MACE-MPA-0 (machine-learned potential) predicts that MoIr4Al5 (space group P4/mmm) has a lowest optical phonon at the zone centre (negative if imaginary) of 58.94 cm⁻¹.
vdW-DF2 predicts that Cs2KIrH6 (space group Fm-3m) has a formation energy of -0.55 eV/atom.
mBEEF gives Zr2Si2TeSe (space group P4mm) (+1% biaxial strain in the (110) plane) (remark: doubtful: it relaxed to a cell whose proportions differ from the given one's by over 8%) a volume of 23.2 Å³/atom.
LDA gives SiBr4 (space group I-42m) (remark: without LO-TO splitting) a highest zone-center phonon of 468 cm-1.